DFT results

intermetallic Sc6PtBi2 (space group P31m, No. 157) was studied in DFT (PBEsol), where its density of electronic states g(E) within roughly 0.4 eV on either side of the Fermi level equals 1.207 states/eV per atom. A Ga_Fe center in Hf3FeN (hafnium iron nitride) (space group Cmcm, No. 63) (substitution level 1/6) was studied in SCAN+rVV10, where its density of electronic states g(E) within roughly 0.4 eV on either side of the Fermi level equals 0.573 states/eV per atom. Within DFT (r2SCAN), Pd4Co3CuO8 (space group R-3m) is found to have a density of electronic states g(E) within roughly 0.4 eV on either side of the Fermi level of 0.279 states/eV per atom, an electron spin polarization in an energy window around EF of -41.73 % and a maximum site-projected spin moment of 0.810 μB. A Sn_Sb center (site 1 of 3) in δ-Sb2Te (substitution level 1/24) was studied in SOGGA, where its density of electronic states g(E) within roughly 0.4 eV on either side of the Fermi level equals 0.203 states/eV per atom. A neutral Ge-on-Co antisite in PdPtCo2Ge2 (space group P4mm) (24-atom cell) was studied in r²SCAN+rVV10, where its density of electronic states g(E) within roughly 0.4 eV on either side of the Fermi level equals 0.463 states/eV per atom, its electron spin polarization in an energy window around EF equals -14.10 %, its total magnetic moment per cell equals 1.658 μB and its maximum site-projected spin moment equals 1.431 μB. Within MS-B86bl, intermetallic MoSn2 (space group I4/mcm, No. 140) is found to have a density of electronic states g(E) within roughly 0.4 eV on either side of the Fermi level of 0.476 states/eV per atom. A V_In (q = 0) center in intermetallic La2Zn2In (space group P4/mbm, No. 127) (30-atom supercell) was studied in WC, where its density of electronic states g(E) within roughly 0.4 eV on either side of the Fermi level equals 0.864 states/eV per atom. SrLa2InN (strontium lanthanum indium nitride) (space group P2/m, No. 10) was studied in HSE03, where its density of electronic states g(E) within roughly 0.4 eV on either side of the Fermi level equals 0.444 states/eV per atom. Within HISS+SOC, a Cd_Al center in intermetallic CaMgAl4 (space group F-43m, No. 216) (25% Cd doping) is found to have a density of electronic states g(E) within roughly 0.4 eV on either side of the Fermi level of 0.439 states/eV per atom. intermetallic La2Ag3Cu (space group Pmm2, No. 25) was studied in DFT (PBEsol), where its density of electronic states g(E) within roughly 0.4 eV on either side of the Fermi level equals 0.751 states/eV per atom, its VRH shear modulus G equals 19.09 GPa, its VRH-averaged elastic modulus E equals 52.22 GPa, its ν_VRH equals 0.368, its speed of sound (longitudinal, polycrystalline) equals 3.357 km/s and its S-wave velocity of the polycrystalline material equals 1.534 km/s. A Lu_In center (11-fold site) in intermetallic Ni2In3 (space group P-3m1, No. 164) (substitution level 1/18) was studied in DFT (PBEsol), where its density of electronic states g(E) within roughly 0.4 eV on either side of the Fermi level equals 0.369 states/eV per atom. Within rev-vdW-DF2, SnWMoSeS5 (space group Cm) is found to have a density of electronic states g(E) within roughly 0.4 eV on either side of the Fermi level of 0.267 states/eV per atom and a mixing enthalpy with respect to Cm SnWMoS6 and Cm SnWMoSe6 of -5.136 meV per atom. A Hf_Ta center in Ta2AlC MAX phase (space group P63/mmc, No. 194) (substitution level 1/16) was studied in r²SCAN+SOC, where its density of electronic states g(E) within roughly 0.4 eV on either side of the Fermi level equals 0.279 states/eV per atom. Within DFT (PBEsol), an Au_Ni center (site 2 of 3) in intermetallic CoNi3Cu2Al6 (space group P4mm, No. 99) (8.33% Au doping) is found to have a density of electronic states g(E) within roughly 0.4 eV on either side of the Fermi level of 0.341 states/eV per atom, an electron spin polarization in an energy window around EF of 3.90 %, a total magnetic moment per cell of 1.495 μB and a maximum site-projected spin moment of 0.383 μB. Within DFT (r2SCAN), an Ag_Ni center (next to 6 Co, 4 Cr and 2 Ni) in intermetallic Cr2Co3Ni3 (space group Pmmm, No. 47) (substitution level 1/12) (remark: doubtful: the cells may be in different spin or electronic states, so their differences needn't come from the stated change) is found to have a density of electronic states g(E) within roughly 0.4 eV on either side of the Fermi level of 1.064 states/eV per atom, an electron spin polarization in an energy window around EF of 31.53 %, a total magnetic moment per cell of 35.41 μB and a maximum site-projected spin moment of 2.639 μB. Within rVV10, Nb4WSe10 (niobium tungsten selenide) (space group Cm, No. 8) (remark: doubtful: it relaxed to a cell whose proportions differ from the given one's by over 8%) is found to have a density of electronic states g(E) within roughly 0.4 eV on either side of the Fermi level of 0.634 states/eV per atom.